Within LDA, antipolar o-Hf0.5Zr0.5O2 (Pbca) with 6.25% of cation sites occupied by Al and 6.25% by Ta (lattice-matched to the polar phase's (001) plane under 0% biaxial strain, own minimum-energy orientation, cation disorder from a single Hf14Zr14Al2Ta2O64 SQS) (remark: not checked against measurements) is found to have a shortest axis of the pseudocubic unit cell of 4.932 angstrom, a median of the three pseudocubic lattice parameters of 4.958 angstrom and a max(a_pc, b_pc, c_pc) of 5.193 angstrom. Within PBEsol, antipolar orthorhombic (Pbca) ZrO2 doped with 6.25 cat.% Lu, charge-compensated by oxygen vacancies on 1.56% of the O sites (lattice-matched to the polar phase's (001) plane under +2% biaxial strain, own minimum-energy orientation, cation disorder from a single Zr30Lu2O63 SQS) (remark: not checked against measurements) is found to have a shortest axis of the pseudocubic unit cell of 4.956 angstrom, a median of the three pseudocubic lattice parameters of 5.162 angstrom and a max(a_pc, b_pc, c_pc) of 5.366 angstrom. Within PBEsol, polar Pca2₁ Hf0.5Zr0.5O2 containing Y on 12.5% of cation sites together with compensating O-site vacancies on 3.12% of O sites (lattice-matched to the polar phase's (001) plane under -2% biaxial strain, own minimum-energy orientation, cation disorder from a single Hf14Zr14Y4O62 SQS) (remark: not checked against measurements) is found to have a shortest axis of the pseudocubic unit cell of 4.971 angstrom, a median of the three pseudocubic lattice parameters of 5.141 angstrom and a max(a_pc, b_pc, c_pc) of 5.287 angstrom. antipolar orthorhombic (Pbca) HfO2 with Sc on 6.25% of the cation sites and Mo on 3.12% of the cation sites (stress-free, one quasi-random Hf29Sc2MoO64 cell) was studied in r2SCAN (remark: not checked against measurements), where its shortest axis of the pseudocubic unit cell equals 4.997 angstrom, its median of the three pseudocubic lattice parameters equals 5.058 angstrom and its max(a_pc, b_pc, c_pc) equals 5.221 angstrom. Within LDA, tetragonal P42/nmc HfO2 with Sc and W substituting 12.5% and 6.25% of the cations, respectively (fully relaxed, single Hf26Sc4W2O64 SQS) (remark: not checked against measurements; the tetragonal cell is distorted, and is tetragonal only on average) is found to have a shortest axis of the pseudocubic unit cell of 5.002 angstrom, a median of the three pseudocubic lattice parameters of 5.026 angstrom and a max(a_pc, b_pc, c_pc) of 5.100 angstrom. the antipolar o-phase of Hf0.5Zr0.5O2 with space group P 2_1/b 2_1/c 2_1/a (Pbca) (lattice-matched to the polar phase's (101) plane under -1% biaxial strain, own minimum-energy orientation, cation disorder from a single Hf16Zr16O64 SQS) was studied in PBEsol (remark: not checked against measurements), where its shortest axis of the pseudocubic unit cell equals 4.984 angstrom, its median of the three pseudocubic lattice parameters equals 5.049 angstrom and its max(a_pc, b_pc, c_pc) equals 5.226 angstrom. Within r²SCAN+rVV10, polar Pca2₁ ZrO2 containing In on 6.25% of cation sites together with compensating O-site vacancies on 1.56% of O sites (lattice-matched to the polar phase's (001) plane under +2% biaxial strain, own minimum-energy orientation, cation disorder from a single Zr30In2O63 SQS) (remark: not checked against measurements) is found to have a shortest axis of the pseudocubic unit cell of 5.010 angstrom, a median of the three pseudocubic lattice parameters of 5.170 angstrom and a max(a_pc, b_pc, c_pc) of 5.375 angstrom. tetragonal (P42/nmc) ZrO2 with Zn on 6.25% of the cation sites and W on 6.25% of the cation sites (stress-free, one quasi-random Zr28Zn2W2O64 cell) was studied in PBEsol (remark: not checked against measurements), where its shortest axis of the pseudocubic unit cell equals 5.060 angstrom, its median of the three pseudocubic lattice parameters equals 5.064 angstrom and its max(a_pc, b_pc, c_pc) equals 5.221 angstrom. tetragonal P42/nmc Hf0.5Zr0.5O2 with Y and W substituting 12.5% and 6.25% of the cations, respectively (fully relaxed, single Hf13Zr13Y4W2O64 SQS) was studied in LDA (remark: not checked against measurements; the tetragonal cell is distorted, and is tetragonal only on average), where its shortest axis of the pseudocubic unit cell equals 5.048 angstrom, its median of the three pseudocubic lattice parameters equals 5.074 angstrom and its max(a_pc, b_pc, c_pc) equals 5.142 angstrom. Within PBEsol, polar Pca2₁ Hf0.5Zr0.5O2 containing Sc on 12.5% of cation sites together with compensating O-site vacancies on 3.12% of O sites (lattice-matched to the polar phase's (111) plane under -2% biaxial strain, own minimum-energy orientation, cation disorder from a single Hf14Zr14Sc4O62 SQS) (remark: not checked against measurements; the best-oriented polar phase is strongly distorted) is found to have a shortest axis of the pseudocubic unit cell of 5.026 angstrom, a median of the three pseudocubic lattice parameters of 5.053 angstrom and a max(a_pc, b_pc, c_pc) of 5.156 angstrom. Within r²SCAN+rVV10, antipolar orthorhombic Hf0.5Zr0.5O2 (space group Pbca) in which tantalum substitutes for 12.5% of the cations and nitrogen for 6.25% of the anions (fully relaxed, single Hf14Zr14Ta4O60N4 SQS) (remark: not checked against measurements) is found to have a shortest axis of the pseudocubic unit cell of 4.993 angstrom, a median of the three pseudocubic lattice parameters of 5.058 angstrom and a max(a_pc, b_pc, c_pc) of 5.224 angstrom. Ga,F-codoped monoclinic Hf0.5Zr0.5O2 (P21/c) with Ga on 3.12% of cation sites and F on 1.56% of anion sites (fully relaxed, single Zr16Hf15GaO63F SQS) was studied in HSE06 (remark: not checked against measurements), where its shortest axis of the pseudocubic unit cell equals 5.137 angstrom, its median of the three pseudocubic lattice parameters equals 5.174 angstrom and its max(a_pc, b_pc, c_pc) equals 5.321 angstrom.